Calculations on AgNi2La2 (Cmmm) with r2SCAN-L yield a N(E) within ~0.2 eV of E_F of 0.779 states/eV per atom.
Calculations on TaMo2S2Se4 (P3m1) with HSE06+D3(BJ) (remark: doubtful: it includes the strain energy of another functional's geometry) yield an E_f of -0.90 eV atom⁻¹.